{"compound": "BaSnZr₂O₆", "space_group": "P4/mmm", "method": "PBEsol", "calculated density [g cm⁻³]": 6.158, "average nearest-neighbor distance [angstrom]": 2.253, "a [angstrom]": 5.883, "c lattice constant [angstrom]": 4.164, "Sn-site bond length averaged over the 12 nearest neighbours [angstrom]": 2.943}